Simulation summary

- Pt4IrSc5 in P4/mmm, 193Ir Mössbauer parameters: r²SCAN isomer shift against Ir metal (Ir) 1.23 mm/s
- IrFe4Ta in F-43m, 193Ir Mössbauer parameters: r²SCAN isomer shift against Ir metal (Ir) 0.29 mm/s, quadrupole splitting (Ir) 0.00 mm/s